{"formula": "monoclinic (P21/c) HfO2 with Y on 12.5% of the cation sites and compensating vacancies on 3.12% of the O sites", "case": "clamped to the polar phase's (001) plane at -2% biaxial strain, in its own lowest orientation, one quasi-random Hf28Y4O62 cell", "xc": "HSE06 on r2SCAN+rVV10 geometries", "remark": "not checked against measurements", "HOMO offset relative to the polar Pca2_1 film, with levels aligned at the anions [eV]": -0.12, "conduction band minimum relative to that of the polar Pca21 film (aligned at the anions) [eV]": -0.28}
{"formula": "Y/Ta co-doped orthorhombic Pbcn HfO2 with 6.25% Y and 6.25% Ta on the cation sites", "case": "epitaxial constraint: polar phase (001), biaxial strain -2%, orientation of lowest energy for this phase, 1 SQS, Hf28Y2Ta2O64", "xc": "HSE06 on r2SCAN+rVV10 geometries", "remark": "not checked against measurements", "HOMO offset relative to the polar Pca2_1 film, with levels aligned at the anions [eV]": -0.40, "conduction band minimum relative to that of the polar Pca21 film (aligned at the anions) [eV]": 0.15}
{"formula": "polar Pca2₁ phase of Hf0.5Zr0.5O2 with 6.25 cat.% Sr and compensating vacancies on 3.12% of O sites", "case": "epitaxial constraint: polar phase (111), biaxial strain +2%, orientation of lowest energy for this phase, 1 SQS, Hf15Zr15Sr2O62", "xc": "HSE06 on r2SCAN+rVV10 geometries", "remark": "not checked against measurements; the best-oriented polar phase is strongly distorted", "HOMO offset relative to the polar Pca2_1 film, with levels aligned at the anions [eV]": 0.04, "conduction band minimum relative to that of the polar Pca21 film (aligned at the anions) [eV]": 0.26}
{"formula": "antipolar orthorhombic (Pbca) HfO2 with Gd on 6.25% of the cation sites and compensating vacancies on 1.56% of the O sites", "case": "clamped to the polar phase's (001) plane at -1% biaxial strain, in its own lowest orientation, one quasi-random Hf30Gd2O63 cell", "xc": "HSE06 on r2SCAN+rVV10 geometries", "remark": "not checked against measurements; 4f levels left out", "HOMO offset relative to the polar Pca2_1 film, with levels aligned at the anions [eV]": -0.13, "conduction band minimum relative to that of the polar Pca21 film (aligned at the anions) [eV]": 0.57}
{"formula": "polar Pca2₁ phase of HfO2 with 3.12 cat.% Be and compensating vacancies on 1.56% of O sites", "case": "epitaxial constraint: polar phase (111), biaxial strain +2%, orientation of lowest energy for this phase, 1 SQS, Hf31BeO63", "xc": "HSE06 on r2SCAN+rVV10 geometries", "remark": "not checked against measurements", "HOMO offset relative to the polar Pca2_1 film, with levels aligned at the anions [eV]": 0.00, "conduction band minimum relative to that of the polar Pca21 film (aligned at the anions) [eV]": 0.00}
{"formula": "polar orthorhombic (Pca21) HfO2 with Lu on 6.25% of the cation sites and compensating vacancies on 1.56% of the O sites", "case": "clamped to the polar phase's (111) plane at -2% biaxial strain, in its own lowest orientation, one quasi-random Hf30Lu2O63 cell", "xc": "HSE06 on r2SCAN+rVV10 geometries", "remark": "not checked against measurements", "HOMO offset relative to the polar Pca2_1 film, with levels aligned at the anions [eV]": 0.00, "conduction band minimum relative to that of the polar Pca21 film (aligned at the anions) [eV]": 0.00}
{"formula": "antipolar orthorhombic (Pbca) HfO2 doped with 6.25 cat.% Ti", "case": "epitaxial constraint: polar phase (001), biaxial strain 0%, orientation of lowest energy for this phase, 1 SQS, Hf30Ti2O64", "xc": "HSE06 on r2SCAN+rVV10 geometries", "remark": "not checked against measurements", "HOMO offset relative to the polar Pca2_1 film, with levels aligned at the anions [eV]": -0.12, "conduction band minimum relative to that of the polar Pca21 film (aligned at the anions) [eV]": -0.09}
{"formula": "polar Pca2₁ phase of HfO2 with 6.25 cat.% Sc and compensating vacancies on 1.56% of O sites", "case": "epitaxial constraint: polar phase (111), biaxial strain 0%, orientation of lowest energy for this phase, 1 SQS, Hf30Sc2O63", "xc": "HSE06 on r2SCAN+rVV10 geometries", "remark": "not checked against measurements", "HOMO offset relative to the polar Pca2_1 film, with levels aligned at the anions [eV]": 0.00, "conduction band minimum relative to that of the polar Pca21 film (aligned at the anions) [eV]": 0.01}
{"formula": "polar orthorhombic (Pca21) HfO2 with Gd on 12.5% of the cation sites and compensating vacancies on 3.12% of the O sites", "case": "clamped to the polar phase's (111) plane at -2% biaxial strain, in its own lowest orientation, one quasi-random Hf28Gd4O62 cell", "xc": "HSE06 on r2SCAN+rVV10 geometries", "remark": "not checked against measurements; 4f levels left out", "HOMO offset relative to the polar Pca2_1 film, with levels aligned at the anions [eV]": 0.00, "conduction band minimum relative to that of the polar Pca21 film (aligned at the anions) [eV]": 0.00}
{"formula": "P21/c HfO2 with 6.25% of the cations replaced by In, charge-balanced by O vacancies at 1.56% site concentration", "case": "epitaxial constraint: polar phase (111), biaxial strain 0%, orientation of lowest energy for this phase, 1 SQS, Hf30In2O63", "xc": "HSE06 on r2SCAN+rVV10 geometries", "remark": "not checked against measurements; the monoclinic phase is strongly distorted", "HOMO offset relative to the polar Pca2_1 film, with levels aligned at the anions [eV]": -0.09, "conduction band minimum relative to that of the polar Pca21 film (aligned at the anions) [eV]": -0.06}
{"formula": "polar orthorhombic (Pca21) Hf0.5Zr0.5O2 with Be on 3.12% of the cation sites and compensating vacancies on 1.56% of the O sites", "case": "clamped to the polar phase's (001) plane at 0% biaxial strain, in its own lowest orientation, one quasi-random Zr16Hf15BeO63 cell", "xc": "HSE06 on r2SCAN+rVV10 geometries", "remark": "not checked against measurements", "HOMO offset relative to the polar Pca2_1 film, with levels aligned at the anions [eV]": 0.00, "conduction band minimum relative to that of the polar Pca21 film (aligned at the anions) [eV]": 0.00}
{"formula": "polar Pca2₁ phase of ZrO2 with 6.25 cat.% Ga and compensating vacancies on 1.56% of O sites", "case": "epitaxial constraint: polar phase (001), biaxial strain -3%, orientation of lowest energy for this phase, 1 SQS, Zr30Ga2O63", "xc": "HSE06 on r2SCAN+rVV10 geometries", "remark": "not checked against measurements", "HOMO offset relative to the polar Pca2_1 film, with levels aligned at the anions [eV]": -0.16, "conduction band minimum relative to that of the polar Pca21 film (aligned at the anions) [eV]": -0.29}
{"formula": "tetragonal P42/nmc Hf0.5Zr0.5O2 with N occupying 3.12% of anion sites and compensating V_O on 1.56% of O sites", "case": "epitaxial constraint: polar phase (001), biaxial strain -2%, orientation of lowest energy for this phase, 1 SQS, Hf16Zr16O61N2", "xc": "HSE06 on r2SCAN+rVV10 geometries", "remark": "not checked against measurements", "HOMO offset relative to the polar Pca2_1 film, with levels aligned at the anions [eV]": 0.31, "conduction band minimum relative to that of the polar Pca21 film (aligned at the anions) [eV]": 0.65}